Computed values

With r²SCAN, we obtain for Na2Cr2SiSe6 (space group C2/m) a quadrupole coupling size (Cr) of 2.27 MHz, a highest NQR line (Cr) of 1.17 MHz, a field gradient Vzz (Si) of -1.08 ×10²¹ V/m² and a field gradient's asymmetry (Si) of 0.07. With r²SCAN, we obtain for LuIrGe (space group Pnma) a quadrupole coupling size (Ge) of 22.5 MHz and a highest NQR line (Ge) of 3.68 MHz. With r2SCAN+U, we obtain for Sr2HfMoO6 (space group P21/c) a quadrupole coupling size (Hf) of 1009 MHz, a highest NQR line (Hf) of 211 MHz, a field gradient Vzz (Mo) of -12.4 ×10²¹ V/m², a field gradient's asymmetry (Mo) of 0.18, a quadrupole coupling size (Mo) of 6.59 MHz and a highest NQR line (Mo) of 1.96 MHz. Calculations on BaAlSbS4 (space group P21/m) with r2SCAN+rVV10 yield a quadrupole coupling size (Al) of 5.86 MHz, a highest NQR line (Al) of 1.74 MHz, a field gradient Vzz (Sb) of -21.5 ×10²¹ V/m², a field gradient's asymmetry (Sb) of 0.32, a quadrupole coupling size (Sb) of 283 MHz and a highest NQR line (Sb) of 83.2 MHz. With r2SCAN+U, we obtain for Bi2MnRuO8 (space group Cmmm) a quadrupole coupling size (Mn) of 5.19 MHz, a highest NQR line (Mn) of 1.45 MHz, a field gradient Vzz (Ru) of -4.86 ×10²¹ V/m², a field gradient's asymmetry (Ru) of 0.53, a quadrupole coupling size (Ru) of 54.0 MHz and a highest NQR line (Ru) of 15.4 MHz. With r2SCAN+rVV10, we obtain for K2ZrTeSe2 (space group Cmcm) a quadrupole coupling size (Zr) of 24.1 MHz, a highest NQR line (Zr) of 6.90 MHz, a field gradient Vzz (Te) of -3.02 ×10²¹ V/m², a field gradient's asymmetry (Te) of 0.61, a field gradient Vzz (Se) of -0.77 ×10²¹ V/m² and a field gradient's asymmetry (Se) of 0.79. With r²SCAN, we obtain for Ni2CuGe4 (space group R-3m) a quadrupole coupling size (Cu) of 27.3 MHz and a highest NQR line (Cu) of 13.6 MHz. With r2SCAN+rVV10, we obtain for N2BrCl (space group C2/c) a quadrupole coupling size (Br) of 961 MHz, a highest NQR line (Br) of 481 MHz, a field gradient Vzz (Cl) of -25.9 ×10²¹ V/m², a field gradient's asymmetry (Cl) of 0.44, a quadrupole coupling size (Cl) of 51.2 MHz and a highest NQR line (Cl) of 26.4 MHz. Calculations on La2OSe2 (space group Ibam) with r²SCAN yield a quadrupole coupling size (O) of 0.233 MHz, a highest NQR line (O) of 0.069 MHz, a field gradient Vzz (Se) of 4.64 ×10²¹ V/m² and a field gradient's asymmetry (Se) of 0.49. With r2SCAN+rVV10, we obtain for Cs2KTlBi2 (space group Ibam) a quadrupole coupling size (Bi) of 762 MHz and a highest NQR line (Bi) of 127 MHz. With r²SCAN, we obtain for Sc2InO (space group Cmcm) a quadrupole coupling size (O) of 1.71 MHz and a highest NQR line (O) of 0.505 MHz. With r2SCAN+rVV10, we obtain for BaGeSiS4 (space group P21/m) a quadrupole coupling size (Ge) of 54.7 MHz, a highest NQR line (Ge) of 9.02 MHz, a field gradient Vzz (Si) of -1.47 ×10²¹ V/m² and a field gradient's asymmetry (Si) of 0.10. With r2SCAN+U, we obtain for ScGeMoO6 (space group P42nm) a quadrupole coupling size (Ge) of 14.9 MHz, a highest NQR line (Ge) of 2.28 MHz, a field gradient Vzz (Mo) of 9.01 ×10²¹ V/m², a field gradient's asymmetry (Mo) of 0.70, a quadrupole coupling size (Mo) of 4.80 MHz and a highest NQR line (Mo) of 1.33 MHz. With r²SCAN, we obtain for Ca2MnIr4P3 (space group P-4m2) a quadrupole coupling size (Mn) of 10.6 MHz and a highest NQR line (Mn) of 3.17 MHz. With r²SCAN, we obtain for Mn2ZnN (space group Cmcm) a quadrupole coupling size (N) of 0.366 MHz and a highest NQR line (N) of 0.309 MHz. Calculations on Ca2MoO4F (space group C2/m) with r2SCAN+U yield a quadrupole coupling size (Mo) of 7.25 MHz, a highest NQR line (Mo) of 2.08 MHz, a field gradient Vzz (F) of -5.65 ×10²¹ V/m² and a field gradient's asymmetry (F) of 0.03.